Simulation summary

r²SCAN gives AgCu2TaTe4 (space group P-42m) a volumetric mass density of 6.72 g/cc, an energy above the convex hull of competing phases of -5 meV per atom and a cohesion energy of 3.77 eV/atom.